{"compound": "Hf2CuSi2", "space_group": "C2/m", "method": "r2SCAN", "N(EF) [per eV per atom]": 0.36}
{"compound": "Ag4Zn15Al", "space_group": "P4/mmm", "method": "r2SCAN", "N(EF) [per eV per atom]": 0.29}